rutile-type vanadium(II) fluoride; r2SCAN+rVV10; largest local moment: 2.24 Bohr magnetons; saturation magnetic polarisation Js: 0.00 T; energy of the lowest non-ferromagnetic order relative to the ferromagnetic state: -8 meV per magnetic atom
chalcopyrite CdSnP2 in I-42d; r2SCAN's bands fitted to HSE06's (with spin-orbit coupling); Eg used (HSE06+SOC): 1.19 eV
Ge1 Se2 Sr1 in P2_1/c, no. 14; r2SCAN+rVV10; crystallographic density Dx: 4.81 g/cm³; energy relative to competing phases: 48 meV atom⁻¹; E_coh per atom: 4.14 eV/atom
half-Heusler CaAuBi; PBEsol; compression modulus: 60 GPa
AgZnGaSe3 in C2221, temperature: 300; derived from AMSET without the carriers' screening of phonons (r2SCAN's bands fitted to HSE06's, with spin-orbit coupling), and from the phonons' Boltzmann equation (r2SCAN); dimensionless figure of merit at 600 K, optimised over electron concentration, with the phonon thermal conductivity scaled from 300 K: 0.341
Cr2 Ru1 in Fd-3m, no. 227, gap: HSE06; Meep, on PBEsol; mask-induced best-focus difference between two pitches: 15.6 nm; dense L/S contrast of the mask: 91.1 %
ordered Ba0.2Sr0.8O in C2/m, no. 12; PBE0; theoretical minimum direct energy gap: 5.18 eV; crystallographic density Dx: 5.26 g/cm³; energy relative to competing phases: 16 meV atom⁻¹
Cu2CdSnSe3S in Cm; Boltzmann equation in the hybrid HSE06; relative coherence contribution to the lattice thermal conductivity at 300 K (HSE06): 2.06 %; κL,max/κL,min at 300 K (HSE06, BTE): 1.18; lattice thermal conductivity along the least conductive direction at 300 K (BTE, HSE06): 4.59 W/m-K; HSE06 average phonon linewidth-to-frequency ratio at 300 K: 4.1 %; average lattice thermal conductivity at 300 K from the Boltzmann transport equation (HSE06): 4.98 W/m-K
Ca1 O4 Y2 in Fd-3m, no. 227, (100) face; r2SCAN; surface energy: 1.08 J/m²
Tl5Bi in C2/m; r2SCAN+rVV10; volume per atom: 29.8 Å³/atom
InAlSb2 in P-4m2; HSE06; aa component of the lattice thermal conductivity tensor at 300 K (phonon Boltzmann equation, DFT-HSE06): 19.61 W/m-K; HSE06 phonon thermal conductivity in the b direction at 300 K from Boltzmann transport theory: 19.61 W/m-K; c-axis lattice thermal conductivity at 300 K from the Boltzmann transport equation with HSE06: 15.28 W/m-K; Λ at κ_cum/κL = 0.5 (HSE06 phonon BTE, 300 K): 248.7 nm; average lattice thermal conductivity without isotope scattering at 300 K from the Boltzmann transport equation using HSE06: 18.32 W/m-K; HSE06-BTE ratio of four-phonon to total scattering for heat-conducting modes at T = 300 K: 15.0 %
ScTiN2 in R-3m; linear response in r2SCAN; electron-phonon coupling constant λ: 0.45